Simulation summary

At the PET-OMat-S (machine-learned potential) level, a neutral Ge-on-Ag antisite (site 1 of 2) in Ag2GaGeTe4 in I-4 (32-atom cell, from the pure elements) shows a defect formation energy of 0.96 eV. According to r2SCAN, Sn at the Ga position (10-fold site) in Sc3Cu2Ga3 in Cmcm (1 of 18 replaced) has a substitution energy of 0.29 eV. At the r2SCAN level, a neutral Te interstitial in Ge4SeTe3 in Cm (24 atoms/cell) (remark: doubtful: the cells may differ in a second way, such as a distortion that only some of them made, so their differences needn't come from the stated change) shows a maximum host-atom displacement Δr_max of 0.822 Å. According to r2SCAN, neutral H at an interstitial site in Ca4Al3Si in Pmm2 (32 atoms/cell) has a maximum host-atom displacement Δr_max of 0.070 Å. According to r²SCAN+SOC, a neutral Pd vacancy (site 5 of 5) in Y3VPd12 in P4/mmm (32-atom cell) has a density of electronic states g(E) within roughly 0.4 eV on either side of the Fermi level of 0.471 states/eV per atom. According to PBEsol, BiLaO3 in R3c has a formation enthalpy of -2.38 eV atom⁻¹. At the HSE06 level, the (1 0 1) surface plane of BaPbCl4 in P4/mmm (12.2 Å slab) shows an electron affinity (EA) of 3.41 eV. According to HSE06, a neutral Mo-site vacancy (site 1 of 2) in a sheet of TaMo2S6 (27 atoms/cell) has a WF of 6.10 eV.